First-principles data

r2SCAN run on H-terminated Si(110) (one H per surface Si) after addition of 0.8 HCl per nm², recoil ejection of SiCl from the surface, kick along the outward normal to the group SiCl as a whole, which has 3 Si-Si bonds to the surface and whose Si lies 2.59 Å below the highest atom, 1.25 nm² cell at 0 K finished: average Si–Si bond distance to the substrate before the kick = 2.34 Å, Si-Cl bond length within the group before the kick = 2.09 Å, net charge of the group from Bader analysis before the impulse = -0.18 e